DFT results

Al4In3P7 [R3m], on the lattice of In3Al4As7
functional: r²SCAN
frequency of the lowest Γ-point optical mode (negative values denote imaginary frequencies): 40.01 1/cm